Simulation summary

Within GGA-PBEsol, SrLaLiSSe2 (Cmcm) is found to have a formation energy per atom of -1.87 eV per atom.